Calculated properties

r2SCAN predicts that tetragonal AlPrSi (space group I4$_{1}$md) (remark: 4f moments left out) has a magnetization M of 0.00 μB per atom.
r2SCAN predicts that Tl2MgCl4 (space group I4/mmm) has a magnetization M of 0.00 μB per atom.
r2SCAN predicts that LiBaPd (space group P63/mmc) has a magnetization M of 0.00 μB per atom.
r2SCAN predicts that hexagonal ThNa$_{2}$P$_{2}$ (space group P6$_{3}$/mmc) has a magnetization M of 0.00 μB per atom.
optB86b-vdW predicts that orthorhombic LiCsO (space group Cmce) has a magnetization M of 0.00 μB per atom.
PBE gives La2ScIn (space group Fm-3m) a magnetization M of 0.18 μB per atom.
r2SCAN gives hexagonal Cu$_{2}$KSi (space group P6$_{3}$/mmc) a magnetization M of 0.00 μB per atom.
r2SCAN predicts that hexagonal Pt$_{3}$Zr$_{5}$ (space group P6$_{3}$/mcm) has a magnetization M of 0.00 μB per atom.
r2SCAN+rVV10 predicts that tetragonal ZrPaSb (space group I4/mmm) has a magnetization M of 0.00 μB per atom.
r2SCAN gives ScRh3B2 (space group P6/mmm) a magnetization M of 0.00 μB per atom.
r2SCAN predicts that tetragonal OsScSi (space group P4/nmm) has a magnetization M of 0.00 μB per atom.
r2SCAN predicts that orthorhombic PtLaGe$_{2}$ (space group Immm) has a magnetization M of 0.00 μB per atom.
r2SCAN+rVV10 predicts that tetragonal CaCsP (space group P4/nmm) has a magnetization M of 0.00 μB per atom.
r2SCAN+rVV10 gives tetragonal SrBaNa$_{2}$As$_{2}$ (space group P4/nmm) a magnetization M of 0.00 μB per atom.
r2SCAN gives monoclinic Ni$_{9}$Sb$_{4}$As$_{6}$ (space group P2$_{1}$/m) a magnetization M of 0.00 μB per atom.
r2SCAN+rVV10 gives β-BiKSe$_{2}$ a magnetization M of 0.00 μB per atom.
PBE predicts that orthorhombic Au$_{2}$Cu$_{2}$Sr$_{3}$ (space group Immm) has a magnetization M of 0.00 μB per atom.
r2SCAN gives orthorhombic Ga$_{2}$Nb (space group Cmcm) a magnetization M of 0.00 μB per atom.
PBE gives tetragonal ZrYSb (space group P4/nmm) a magnetization M of 0.00 μB per atom.
r2SCAN+rVV10 predicts that rhombohedral LaCsSe$_{2}$ (space group R$\bar{3}$m) has a magnetization M of 0.00 μB per atom.
r2SCAN predicts that trigonal Ga$_{2}$EuH$_{2}$ (space group P$\bar{3}$m1) has a magnetization M of 1.40 μB per atom.
PBE gives beta-MoGe$_{2}$ (space group I4/mmm) a magnetization M of 0.00 μB per atom.
r2SCAN predicts that orthorhombic RhAcSb (space group Pnma) has a magnetization M of 0.00 μB per atom.
r2SCAN predicts that rhombohedral GdLiOSe (space group R$\bar{3}$m) has a magnetization M of 0.00 μB per atom.
r2SCAN gives tetragonal Co$_{2}$AcGe$_{2}$ (space group I4/mmm) a magnetization M of 0.00 μB per atom.
BEEF-vdW predicts that hexagonal NiScY (space group P$\bar{6}$2m) has a magnetization M of 0.00 μB per atom.
HSE06+D3 predicts that tetragonal LuOAt (space group P4/nmm) has a magnetization M of 0.00 μB per atom.
LDA predicts that tetragonal NiAcGe$_{3}$ (space group I4mm) has a magnetization M of 0.00 μB per atom.
r2SCAN+rVV10 gives half-Heusler PbAuLu a magnetization M of 0.00 μB per atom.
r2SCAN gives tetragonal Mg$_{4}$Y$_{4}$H (space group P4/mmm) a magnetization M of 0.00 μB per atom.
optB86b-vdW gives rhombohedral InTlF$_{6}$ (space group R$\bar{3}$) a magnetization M of 0.00 μB per atom.
r2SCAN+rVV10 predicts that cubic CuI (space group P$\bar{4}$3m) has a magnetization M of 0.00 μB per atom.